| formula | space group | case | method | remark | highest spin magnetic moment among all atomic sites [μ_B] |
|---|---|---|---|---|---|
| Ca6MnN5 | P63/mcm | spins ferromagnetic | DFT (PBEsol) | - | 1.718 |
| CrFO$_3$V | Cmcm, orthorhombic | - | PBE+U | - | 2.940 |
| CrN$_3$NbZr | I4mm, tetragonal | +1% biaxial strain in the (001) plane, other dimensions held | DFT (PBE) | doubtful: differences from other cells or methods may come from unequal k-meshes, smearings or other settings | 2.229 |
| F$_4$In$_2$Mn | I4/mmm, tetragonal | - | LDA+U | - | 4.192 |